DFT results

WC (P63mc), on the lattice of WN; GGA-PBEsol (remark: doubtful); DOS near EF (about ±0.2 eV): 0.229 states/eV per atom
antiperovskite La3InN (Pm-3m); GGA-PBEsol; DOS near EF (about ±0.2 eV): 0.518 states/eV per atom; GH: 46.94 GPa; Young's modulus E in the Hill approximation: 116.4 GPa; elastic stiffness c11: 146.7 GPa; elastic stiffness c12: 38.64 GPa; elastic stiffness c44: 42.71 GPa
IrSi2 (Fm-3m), +1.2% uniaxial strain along [001]; GGA-PBEsol; DOS near EF (about ±0.2 eV): 0.343 states/eV per atom; ⟨vF⟩: 8.115 10⁵ m/s; total energy per atom referenced to zero strain: 0.018 meV atom⁻¹; σ (uniaxial, tension positive): 0.245 GPa
NbMoN2 (P-6m2); GGA-PBEsol; DOS near EF (about ±0.2 eV): 0.438 states/eV per atom; ⟨vF⟩: 4.055 10⁵ m/s